Simulation summary

- OH-terminated α-cristobalite SiO$_2$(101) with 4.9 single Si-OH groups per nm², band of the Si-O stretch of OH bonded to Si (mixed with the bend of OH bonded to Si; motion of the slab's own bonds; 5 modes per cell) at the reacting site before the step O-H* + SiH3(NiPr2) → O-SiH3* + HNiPr2, lateral cell size 1.6 nm²: GGA-PBEsol (remark: such values missed their lab check in r2SCAN+rVV10) harmonic wavenumber (intensity-weighted mean) 905 cm-1
- monoclinic HfO$_2$ with a fluorinated (001) face carrying bridging fluorine at an areal density of 7.6 nm⁻², Br atom (bonded to H, and to Hf of the surface) of intact adsorbed HBr, adsorbed at a surface density of 0.95 × 10¹⁴ per cm²: r²SCAN ΔSCF on r²SCAN+rVV10 geometries (remark: its lab check passed, but had no case like this; one of several forms of this termination; the surface is metastable, as it has a lower form; at best metastable, as a reacted form is lower) core-level Br 3d5/2 binding energy (from the vacuum level of the adsorbate-free surface, calibrated to one measured line) 76.99 eV